Calculated properties

F-terminated amorphous Al2O3 (7.2 F nm⁻²), surface Al atom (bonded to F and 4 O, and to F of the adsorbate; 1.6 Å below the adsorbate-free surface's top heavy atom) beside intact adsorbed ClF3, adsorbate coverage of 0.90 per nm²; r2SCAN ΔSCF on r2SCAN+rVV10 geometries (remark: its lab check passed, but had no case like this; one small patch, and a learned potential made the glass; the surface is metastable, as it has a lower form; partly dissociated, with a bond stretched by over 18%; a bond of the surface opens); core-level Al 2p3/2 binding-energy shift (relative to the substrate's own line): 0.62 eV; initial-state part of the Al 2p3/2 shift (relative to the substrate's own line): 0.38 eV; final-state (screening) part of the Al 2p3/2 shift (relative to the substrate's own line): 0.24 eV